Computed values

Task: estimate the r2SCAN+U result for Ga2FeF9 (P-3m1, trigonal).
Answer: mh* (ab plane) 1.6 m_0 and mh* along c 2.2 m_0

Q: What does r²SCAN give for ZnPd6Si (I4/mmm, tetragonal)?
A: The nearest-neighbour bond length d(Pd–Si) is 2.53 angstrom, the nearest-neighbour bond length d(Pd–Zn) is 2.53 angstrom and the Pd–Pd nearest-neighbor distance is 2.80 angstrom.

Task: estimate the r²SCAN result for Hf2Al6Si (C2/m) (remark: metallic, and in good metals electrons carry most of the heat).
Answer: ratio of bulk to shear moduli (K/G) 1.67, longitudinal sound velocity 5.66 km s⁻¹, transverse sound velocity 3.26 km s⁻¹, Debye-averaged speed of sound 3.62 km s⁻¹, TD 421 K and minimum lattice thermal conductivity 1.0 W m-1 K-1

Task: estimate the r²SCAN result for Cr2CN (Pmm2, orthorhombic).
Answer: ΔHf -0.26 eV per atom

Q: What does r²SCAN give for ZrNi2As (P63/mmc) (remark: metallic, and in good metals electrons carry most of the heat)?
A: The ratio of bulk to shear moduli (K/G) is 2.44, the longitudinal sound velocity is 5.71 km s⁻¹, the transverse sound velocity is 2.94 km s⁻¹, the Debye-averaged speed of sound is 3.29 km s⁻¹, the TD is 405 K and the minimum lattice thermal conductivity is 1.1 W m-1 K-1.

Task: estimate the r2SCAN+rVV10 result for BiCa2Ba2SbS (I4mm, tetragonal).
Answer: mean atomic volume 35.4 Å^3/atom

Q: What does r²SCAN give for CuLa2N (Cmcm, orthorhombic)?
A: The L* is 69, the CIELAB red-green coordinate a* is 0.00, the CIELAB b* (+ yellow, − blue) is 1 and the C* is 2.

Q: What does r2SCAN+rVV10 give for GaSiTe4 (I-4, tetragonal)?
A: The ΔHf is -0.12 eV per atom.

Task: estimate the r²SCAN result for Ca2B2O5 (P21/c, monoclinic).
Answer: electron density-of-states effective mass 0.56 m_0, conduction-band effective DOS at 300 K 1e+19 cm^-3, energy separation between the two lowest conduction bands 0.14 eV, mh* 9.2 m_0, effective hole mass for density of states calculations 9.8 m_0 and valence band effective density of states Nv at 300 K 7.7e+20 cm^-3

Task: estimate the r2SCAN+SOC result for C21H16O2S (P1).
Answer: r²SCAN bandgap including SOC 3.19 eV

Q: What does r2SCAN+rVV10 give for Ta2Rb3AsS11 (Cc, monoclinic)?
A: The S–S nearest-neighbor distance is 2.07 angstrom, the nearest-neighbour bond length d(Ta–S) is 2.22 angstrom, the nearest-neighbour bond length d(As–S) is 2.24 angstrom and the nearest-neighbour bond length d(Rb–S) is 3.20 angstrom.

Task: estimate the r²SCAN result for NiLaSi3 (Cmmm, orthorhombic).
Answer: Drude plasma energy ħΩ_p 3.62 eV, root-mean-square Fermi velocity 5.78 ×10⁵ m/s, product of resistivity and mean free path 23.1 ×10⁻¹⁶ Ω m², plasma frequency along the direction where it is lowest 2.32 eV, maximum Drude plasma frequency 4.34 eV and ρλ product along the best axis 16.2 ×10⁻¹⁶ Ω m²